Task: estimate the rev-vdW-DF2 result for Li2AgIn [F-43m].
Answer: formation energy -0.28 eV/atom

Q: What does LDA give for FeCo9 [Amm2] (remark: doubtful: it includes the strain energy of another functional's geometry)?
A: The formation energy is 0.08 eV/atom.